Calculated properties

Compound & Space group & Functional & Bulk modulus B0 [GPa] \\
\hline
ZnCd₅Se₃Te₂S & Pm & PBEsol & 51 \\
Sr₃Pt & P6₃22 & HSE06 & 20 \\